Calculated properties

## gas-phase ion-pair formation e⁻ + SiH(NMe2)2 → Si(NMe2)2⁺ + H⁻ + e⁻
B2GP-PLYP-D3(BJ)//ωB97X-D3(BJ) results
remark: not checked against measurements
thermochemical threshold energy at 0 K: 8.70 eV

## gas-phase dissociative electron attachment e⁻ + In(allyl)Me → In(allyl) + CH3⁻
CCSD(T)//ωB97X-D3(BJ) results
remark: not checked against measurements; a structure keeps a stray imaginary mode
thermochemical threshold energy at 0 K: 0.74 eV